DFT results

1. Ba3SrIrO6 (space group R-3c), (02-21) surface, ending in O (out of BaSrO2) over O, Ba, Ir, Ba, O, O, BaSrO2 and O, from the bulk band edges: r²SCAN ionization potential (IP) 2.95 eV
2. CaB3O5(OH) (space group Pna21), (100) surface, ending in O over H, from the bulk band edges: r²SCAN ionization potential (IP) 7.37 eV